Calculated properties

| formula | symmetry | method | stiffness matrix element C11 [GPa] | stiffness matrix element C12 [GPa] | stiffness matrix element C13 [GPa] | stiffness matrix element C33 [GPa] | stiffness matrix element C44 [GPa] | stiffness matrix element C66 [GPa] |
|---|---|---|---|---|---|---|---|---|
| La2Pd3AgGa4 | P-4m2 | r²SCAN | 146 | 62.9 | 94.1 | 124 | 31.5 | 4.6 |